* MgTiNi in #129: r2SCAN unit cell dimension a 3.006 Å, c-axis lattice parameter 10.37 Å
* In4Ga4As3Sb5 in #1, point defect S_As (site 2 of 2), 1 in every 6 substituted: r2SCAN unit cell dimension a 6.202 Å, cell parameter along the b axis 8.767 Å, c-axis lattice parameter 9.741 Å, mean distance between the dopant and its 4 nearest neighbours 2.605 Å, ΔV/V (per-atom volumes) 0.288 %
* Ba3NiO4 in #167: PBEsol unit cell dimension a 7.738 Å, c-axis lattice parameter 16.49 Å, density ρ 6.229 g/cm^3, mean nearest-neighbor separation 2.258 Å, average distance between each O atom and its closest neighbour 2.035 Å
* Cd7ZnS2Se6 in Pm, Ga substituting for Cd (site 4 of 7), 1 in 14: r2SCAN unit cell dimension a 7.390 Å, cell parameter along the b axis 4.236 Å, c-axis lattice parameter 14.04 Å, mean distance between the dopant and its 4 nearest neighbours 2.551 Å, ΔV/V (per-atom volumes) -0.255 %
* Mg6La3Zn3AsP8 in #157, near pair: HSE06 unit cell dimension a 7.189 Å, c-axis lattice parameter 21.51 Å, shortest As···As pair distance d_min 4.151 Å
* Lu4Zr3O12 in #2: r2SCAN unit cell dimension a 6.267 Å, cell parameter along the b axis 6.287 Å, c-axis lattice parameter 6.433 Å
* Sn3GeO8 in #71: r2SCAN unit cell dimension a 6.254 Å, cell parameter along the b axis 6.616 Å, c-axis lattice parameter 6.634 Å
* Cu2ZnAsS4 in #121, point defect Cl_S, 1 in every 16 substituted: r2SCAN unit cell dimension a 5.347 Å, c-axis lattice parameter 10.87 Å, mean distance between the dopant and its 4 nearest neighbours 2.579 Å, ΔV/V (per-atom volumes) 0.396 %
* In4GaAl3N8 in #6: r2SCAN unit cell dimension a 7.876 Å, cell parameter along the b axis 3.307 Å, c-axis lattice parameter 7.968 Å
* CaPd4Ga6 in #187, point defect Al_Ga (11-fold site), doped with 16.7% aluminum: r2SCAN unit cell dimension a 7.342 Å, c-axis lattice parameter 3.986 Å, mean distance between the dopant and its 11 nearest neighbours 2.796 Å, ΔV/V (per-atom volumes) -0.495 %
* Ti7Cu3Al4 in #99: r2SCAN unit cell dimension a 2.801 Å, c-axis lattice parameter 27.06 Å
* In3Ga4As2Sb5 in #1: r2SCAN unit cell dimension a 4.362 Å, cell parameter along the b axis 9.786 Å, c-axis lattice parameter 10.72 Å